First-principles data

| formula | system | method | remark | result |
|---|---|---|---|---|
| polar Pca2₁ HfO2 containing Sr on 3.12% of cation sites together with compensating O-site vacancies on 1.56% of O sites | (001)-oriented film at -2% epitaxial strain, biaxial, one Hf31SrO63 special quasirandom structure, uniform switching through the Pbcm phase, oxygen ions passing through the cation planes | r2SCAN+rVV10 | this method missed its lab check; real films switch at far lower fields | intrinsic Ec from the steepest slope of the path (forward) 21.7 MV/cm; Ec (intrinsic, max. path slope, backward) 20.6 MV/cm |
| N on O's site in amorphous Ga-Zn oxide (Ga:Zn = 1:1) | at an O site originally bonded to Ga at 1.83 Å, Zn at 1.97 Å, Zn at 2.07 Å, Zn at 2.31 Å | HISS | a learned potential made the glass; not checked against measurements, and a related check on crystals missed; a single hole may be bound too weakly; one site in one model | effective correlation energy U 0.57 eV |
| (0001) face of ruthenium with 25% of its hcp hollows filled by oxygen in a 2×2 superstructure | C atom (bonded to H, 2 C and Zr; one of 5 alike) of intact adsorbed ZrCp(NMe2)3, at a coverage of 0.99/nm² | r2SCAN on r2SCAN+rVV10 geometries | - | ground-state Bader charge of C -0.15 e; Q_Bader of C (final state, incl. core-hole charge) -1.29 e; Bader electron gain ΔN of the adsorbate in response to core ionization (overestimates the transferred charge) 0.60; peak-to-peak variation of the initial-state carbon 1s shift among like atoms 0.09 eV |
| amorphous SiO2 with 1.4 free OH per nm² | etch step (*O)3Si(OH) + HF(g) + HF(g) → (*O)3SiF + HF(g) + H2O(g) (HF replacing OH, with a second HF as the proton's relay), at the Si that starts bonded to O at 1.62, O at 1.64, O at 1.64 and O at 1.66 Å, whose 1.62 Å bond breaks, 1.45 nm² cell | r2SCAN+rVV10 | this method missed its lab check on barriers; one patch of a glass that a learned potential made; one site of one small amorphous model; other bonds change too; the surface is metastable, as it has a lower form | reaction barrier measured from the adsorbed initial state 0.63 eV; ΔE‡ measured from the separated reactants -0.41 eV; reverse activation energy relative to the adsorbed products 0.87 eV; overall Ea (max. rise from any state to a later one, incl. desorption) 0.87 eV |
| surface reaction HCHO* → CH2* + O* on the Si-terminated MnP-type RhSi(011) surface (axes b < a < c) | - | RPBE//rev-vdW-DF2 | not checked against measurements | reaction energy at infinite separation of the adsorbed species 0.35 eV |
| gas-phase reaction cyclo[C(CH2CH3)CH2CH2CH2CH2CH] → cyclo[C(CH2)CH2CH2CH2CH2CH] + CH3 | - | r2SCAN+rVV10//PBE0-D3(BJ) | - | reaction enthalpy ΔrH at T = 298 K 276.8 kJ/mol |
| aqueous-phase attack of the H2F3⁻ ion that cleaves the Si–N bond of Si(NHSiH3)2(OH)-NHSiH3 (a cluster representing silicon nitride) | 3 extra explicit H2O, [etchant] = 1 M, associative pathway | ωB97M-V/SMD//B3LYP-D4 | this method missed its lab check | Gibbs free energy of association of the separated reactants into the reactant complex at 25 °C 18.7 kJ/mol; ΔG_TS1 relative to the sum of the isolated reactants (Si–F bond making, T = 25 °C) 37.6 kJ/mol; Gibbs free energy of the intermediate (adduct) relative to the separated reactants at 25 °C 6.4 kJ/mol; Gibbs energy ΔG of the post-reactive complex relative to the reactants at infinite separation (25 °C) -48.1 kJ/mol |
| zb-GaN:Sc with Sc on 16.7% of cation sites | unstressed, disorder represented by a single Ga40Sc8N48 quasirandom cell | r2SCAN | not checked against measurements | ΔE relative to wurtzite 18.1 meV per formula unit |
| HfO2/Si(001) | O atom (bonded to 3 Hf at 2.06 to 2.15 Å; 3.7 Å from the defect's centre; 2.6 Å into the amorphous HfO2 from the interface) at an O vacancy (charge 0; 4.2 Å into the amorphous HfO2 from the interface) in a stack | HSE06 ΔSCF | atoms' shifts narrowly missed their lab check; one small model of the interface | ΔEB(O 1s) referenced to the average line position inside the a-HfO2 layer without the defect -0.34 eV |
| t-phase HfO2 (P42/nmc) with 6.25% Gd (cation-site basis) and 1.56% compensating O vacancies (O-site basis) | unstressed, disorder represented by a single Hf30Gd2O63 quasirandom cell | r2SCAN+rVV10 | this method missed its lab check; the cell is held, and may deform if free; functionals disagree widely | mean static k value at fixed strain 74.1; lowest principal static κ at fixed strain 20.7; second-largest principal static permittivity at constant strain 70.4; largest principal static relative permittivity ε^S 131.2 |
| gaseous WOI2 | name: diiodooxotungsten | ωB97X-D3(BJ) | - | W–O distance 1.670 angstrom; tungsten–iodine distance (centre to ligand) 2.587 angstrom; angle I-W-I 124 °; iodine–tungsten–oxygen angle 118 ° |
| reaction CH2NH2* → CH2NH* + H* on Si-terminated ZrSi2(021) (axes c < a < b) | - | RPBE//rev-vdW-DF2 | - | forward barrier Ea,fwd, referenced to the adsorbed reactant 1.37 eV |